Computed values

| Compound | Space group | System | Theory | Remark | Surface energy γ [J/m²] |
|---|---|---|---|---|---|
| monoclinic B1 Br1 Cl4 Sc4 | No. 12 | (010) surface plane, t_film = 7.1 Å | PBEsol | - | 0.99 |
| orthorhombic Mg3 Pt2 Zr1 | No. 26 | (110) surface plane, t_film = 11.2 Å | r2SCAN+SOC | doubtful: it includes the strain energy of another functional's geometry | 1.51 |
| barite (barium sulphate) | - | (100) surface plane, t_film = 13.3 Å | r2SCAN | - | 0.66 |
| tetragonal Au2 Sn1 Sr1 Zn1 | No. 119 | (100) surface plane, t_film = 4.4 Å | LDA | doubtful: it includes the strain energy of another functional's geometry | 1.14 |
| Sc4NiCu3 | P4/mmm | (110) surface, 11.2 Å film | PET-OMat-S (machine-learned potential) | - | 1.15 |
| orthorhombic Ag1 Pd4 | No. 71 | (001) surface plane, t_film = 13.8 Å | N12 | doubtful: it includes the strain energy of another functional's geometry | 1.77 |
| orthorhombic Ca1 Pd2 Sn1 | No. 33 | (100) surface plane, t_film = 11.2 Å | PBEsol | - | 1.07 |
| ScZr2Zn6 | P6/mmm | (10-10) surface, 12.8 Å film | LDA | doubtful: it includes the strain energy of another functional's geometry | 1.99 |
| orthorhombic Sb1 Se4 Sn2 | No. 43 | (100) surface plane, t_film = 3.5 Å | r2SCAN | - | 0.25 |
| Fe4NiAl5 | P4/mmm | (110) surface, 6.1 Å film | BEEF-vdW | doubtful: it includes the strain energy of another functional's geometry | 2.08 |
| BaAu2AgGa | I-4m2 | (100) surface, 4.4 Å film | r2SCAN | - | 0.73 |
| monoclinic Ca1 Mg1 N3 Ta1 | No. 11 | (100) surface plane, t_film = 11.5 Å | r2SCAN | - | 2.18 |
| Sc3Ga | P63/mmc | (0001) surface, 9.8 Å film | PET-OMat-S (machine-learned potential) | - | 1.15 |
| monoclinic ordered Hf0.5Ti0.5MoN2 | No. 12 | (010) surface plane, t_film = 7.2 Å | LDA | doubtful: it includes the strain energy of another functional's geometry | 2.86 |
| corundum-type In2O3 | R-3c | (11-20) surface, 11.0 Å film | LDA | doubtful: it includes the strain energy of another functional's geometry | 1.56 |
| FeNi6 | R-3 | (10-11) surface, 12.3 Å film | EAM (force field) | - | 2.06 |
| orthorhombic Al3 Pt1 | No. 62 | (100) surface plane, t_film = 10.2 Å | PBEsol | - | 1.70 |
| orthorhombic Ni8 Si2 Zn1 | No. 71 | (001) surface plane, t_film = 15.8 Å | MACE-MPA-0 (machine-learned potential) | - | 2.19 |
| tetragonal Au2 Co1 Zn5 | No. 139 | (100) surface plane, t_film = 3.9 Å | r2SCAN+rVV10 | doubtful: it includes the strain energy of another functional's geometry | 1.30 |
| orthorhombic K1 Ni2 P2 Sb2 | No. 71 | (100) surface plane, t_film = 6.3 Å | LDA | doubtful: it includes the strain energy of another functional's geometry | 0.89 |
| LaBiO4 | C2/c | (001) surface, 10.3 Å film | LDA | doubtful: it includes the strain energy of another functional's geometry | 1.13 |
| tetragonal Cu2 Mn1 S4 Si1 | No. 121 | (100) surface plane, t_film = 7.9 Å | r2SCAN | - | 1.07 |
| In8Sn | I4/mmm | (001) surface, 5.0 Å film | PBEsol | - | 0.47 |
| Ba2In2Bi2P | C2/m | (010) surface, 4.3 Å film | HSE06 | doubtful: it includes the strain energy of another functional's geometry | 0.48 |
| Ag4Cu3 | I4mm | (100) surface, 4.2 Å film | LDA | doubtful: it includes the strain energy of another functional's geometry | 1.81 |
| AgGa2AsSe2 | I-4m2 | (100) surface, 10.0 Å film | r2SCAN+D4 | - | 0.62 |
| cubic Co1 Ni1 Zn1 Zr1 | No. 216 | (110) surface plane, t_film = 6.3 Å | MACE-MPA-0 (machine-learned potential) | - | 1.55 |
| monoclinic Al1 N3 Sc2 | No. 11 | (100) surface plane, t_film = 10.6 Å | PBEsol | - | 3.65 |
| hexagonal Cr1 Rh5 | No. 189 | (10-10) surface plane, t_film = 8.0 Å | r2SCAN | - | 2.84 |
| hexagonal Ag2 Au1 Pt1 | No. 187 | (11-20) surface plane, t_film = 8.4 Å | r2SCAN | - | 1.31 |
| ScInSe2 | R-3m | (11-20) surface, 3.9 Å film | SevenNet-0 (machine-learned potential) | - | 0.27 |
| MgSc3Ir2 | P4/mmm | (110) surface, 4.4 Å film | HSEsol+SOC | doubtful: it includes the strain energy of another functional's geometry | 1.52 |